At the SevenNet-l3i5 (machine-learned potential) level, rhombohedral RbK3Se2Br6Cl6 in #160 (remark: doubtful: it includes the strain energy of another functional's geometry) shows an energy of mixing ΔE_mix (reference states: K2SeBr3Cl3 and Rb2SeBr3Cl3, both in space group R-3m) of 0.344 meV/atom.